According to HSE06+D3, Sn2S3Se (P-1) has a computed band gap of 1.8 eV.

According to OFR2, HfZrMoSe6 (P312, trigonal) (remark: doubtful: it includes the strain energy of another functional's geometry) has an energy of formation of -1.1 eV per atom.

According to r²SCAN+D3(BJ), C3H20Cl2N2O5Pt (P-1, triclinic) (1 GPa) has a longest distance from Pt to its first shell of neighbours of 2.583 Å.

According to DFT-HSE06, CrPt2In (P4/mmm) (+1.2% biaxial strain in the (001) plane) has a computed band gap of 0.0 eV.